| Crystal | Symmetry | Case | Method | Remark | Workfunction [eV] |
|---|---|---|---|---|---|
| Ag2 Al3 Cu7 | Imm2 | (010) surface, film 5.5 angstroms in thickness | r2SCAN+D3(BJ)-ATM | - | 4.4 |
| Nb2 Te1 | C2/m | (110) surface, film 10.2 angstroms in thickness | HISS | - | 3.7 |
| ZrTiSi | P4/nmm | (100) surface, 3.8 Å film | DFT (PBEsol) | - | 3.7 |
| Co1 Ti4 Zn3 | P4/mmm | (110) surface, film 6.4 angstroms in thickness | r2SCAN meta-GGA | doubtful | 4.2 |